Computed values

RPBE//r2SCAN+rVV10 predicts that the reaction O-SiH2I* + OH → O-SiHI* + H2O (hydrogen abstraction by a radical; following O-H* + SiH2I2 → O-SiH2I* + HI; the grafted Si is bonded to one O of the surface) on (101) face of α-cristobalite (SiO2) bearing 4.9 single silanols (≡Si–OH) per square nanometre (1.63 nm² cell) (remark: not checked against measurements; no other adsorption site was searched) has an adsorption energy prior to reaction (negative values indicate binding) of -0.20 eV. HSE06 on r2SCAN geometries predicts that an In atom (bonded to 5 O; 3.40 Å from the defect) at an O vacancy holding one H (charge +1; as H on metal; the missing O was bonded to 2 In and 1 Ga; nearest metals Ga at 2.0 Å, In at 2.1 Å, In at 2.2 Å, In at 3.4 Å and In at 3.6 Å) in amorphous In-Ga oxide (In:Ga = 2:1) (remark: such values missed their lab check, which had only other elements; a learned potential made the glass; includes a lasting rearrangement of the glass) has a quadrupole coupling constant C_Q of ¹¹⁵In of 299 MHz. RPBE//rev-vdW-DF2 predicts that the reaction Ti(C6H6)2(g) + NH3(g) → TiN(s) + 2 C6H6(g) + 3/2 H2(g) (remark: this method missed its lab check, putting depositions too far uphill) has a reaction energy from total electronic energies of -2.68 eV, a reaction Gibbs energy at 200 °C with all gaseous species at partial pressures of 1 bar of -3.74 eV, a reaction Gibbs energy at 300 °C with all gaseous species at partial pressures of 1 bar of -3.90 eV and a reaction Gibbs energy at 400 °C with all gaseous species at partial pressures of 1 bar of -4.06 eV. r2SCAN+rVV10 predicts that the band of the symmetric N-H stretch of NH2 bonded to Si (one mode per cell) at the reacting site before the step N-H* + N-Hf(NH2)3* → (N)2Hf(NH2)2* + NH3 (earlier: HfCl4 binds at N-H and loses Cl as HCl, then NH3 replaces the grafted group's Cl with NH2, releasing HCl (three times)) on β-Si3N4(0001) with NH2 and NH coverages of 6.0 and 6.0 nm⁻² (1.5 nm² cell) (remark: not checked against measurements) has an integrated IR absorption intensity per cell, polarised along the surface normal of 2.9 km/mol. optB86b-vdW on r2SCAN geometries gives a Be dopant on a Ni site (Be_Ni) in cubic NiSi2 [Fm-3m, #225] (rich limits set by the pure elements or spontaneous vacancies, ignoring other compounds) (remark: not checked against measurements) a solution energy of Be under Ni-rich conditions, relative to bulk Be of 1.99 eV and a solution energy of Be under Si-rich conditions, relative to bulk Be of 1.01 eV. r²SCAN gives the S–vacancy pair moving on the O sublattice in ferroelectric orthorhombic HfO2 (path: the lowest for long-range travel along one line, charge 0) (remark: not checked against measurements) an E_mig of 2.83 eV. HSE06 ΔSCF predicts that an O atom (bonded to 1 B at 1.35 Å and 1 Si at 1.60 Å with an angle of 151°; bonded to the added B; 4.2 Å into the amorphous SiO2 from the interface) at a Si dangling bond (backed by three O) with B in place of the Si (charge 0; 4.1 Å into the amorphous SiO2 from the interface) in a stack of Si(110)–SiO2 interface (remark: atoms' shifts narrowly missed their lab check; one small model of the interface) has a XPS binding-energy shift of O 1s from the same atom's defect-free value of 0.26 eV. HSE predicts that As on the Ga site near the interface of Al2O3 on As-terminated GaAs(001) (5.2 Å into the GaAs from interface 2, the lower As-terminated (001) face of GaAs against Al2O3, at a site bonded to 4 As) (remark: one site in one model; this method missed its lab check) has a defect level (+1/0) above EV of a-Al2O3 of 4.31 eV and a thermodynamic transition level (+1/0), energy below the conduction band minimum of amorphous Al2O3 of 1.13 eV. r²SCAN predicts that interstitial molecular O2 in amorphous gallium zinc oxide (Ga:Zn = 1:1) (at a site beside a void where it rests at charge 0 as a triplet O2 molecule, with O bonded to Zn at 2.33 Å, and O bonded to no metal) (remark: a learned potential made the glass; not checked against measurements, and a related check on crystals missed; one site in one model; includes a lasting rearrangement of the glass) has an E_CBM - E(2-/0) of 0.79 eV and an E_CBM - E(2-/-) of 0.60 eV. RPBE ΔSCF on r2SCAN+rVV10 geometries predicts that a Se atom (bonded to 4 W of the surface) of reacted H2Se (split into Se (on W) and 2 × H (on W)) on uncovered (110) face of tungsten (coverage 0.88 per nm²) (remark: not checked against measurements; other products may be lower) has a Se 3d5/2 BE shift from Se with 2 bonded H neighbors in H2Se vapor (WF of the adsorbate-free surface added) of -3.30 eV. PBE0-D3(BJ)/SMD//B3LYP-D4 predicts that Ge(OH)3-GeH3 as a germanium cluster model, Ge-Ge bond oxidized by H2O2(aq) with NH3(aq) (3 further explicit waters, etchant at 1 mol/L, its parts already together, multistep oxidation) (remark: this method missed its lab check; the change with temperature is unreliable; ωB97M-V's barriers for Ge and SiGe are far above those from measured etch rates) has a lg(k/s⁻¹) per bond from Eyring theory at 80 °C and c(preassociated etchant) = 1 mol/L of -1.8. LAK on r2SCAN geometries predicts that molybdenum-doped rutile GeO2 (P42/mnm), 6.25% Ge-site substitution, 2.2×10²¹ cm⁻³ (periodic array of neutral dopants, at the undoped r2SCAN lattice, no spin-orbit coupling) (remark: not checked against measurements) has a projection of the CBM state onto Mo of 0.9 % and a difference in conduction band edge energy between spin channels (minority minus majority) of 0.022 eV.